Simulation summary

PBEsol on HSE06 geometries run on Si, S–B complex (S_{Si}–B_{Si}), charge 0, spin 1/2, about C3v symmetry, nucleus: Si with 1 B at 2.02 Å and 3 Si at 2.36 to 2.38 Å, 2.02 Å from the atom with the most spin, mean of 3 alike (remark: probably depends on the cell's size; the isotropic part lacks core polarization) finished: isotropic hyperfine constant a(²⁹Si) = 8.20 MHz, b(²⁹Si) (A∥ = a + 2b) = 0.12 MHz
DD-PBE0 on HSE06 geometries run on 4H-SiC (P63mc), Ti on Si's site next to a vacancy of Si, 4H polytype, charge -2, spin 1, on the hexagonal site of Si and the quasi-cubic site of Si, about Cs symmetry, nucleus: Si with 4 C at 1.83 to 1.91 Å, 1.83 Å from the atom with the most spin, mean of 2 alike, the 3rd highest in isotropic coupling's size of 3 such (remark: the isotropic part lacks core polarization) finished: isotropic hyperfine constant a(²⁹Si) = 10.1 MHz, b(²⁹Si) (A∥ = a + 2b) = -0.48 MHz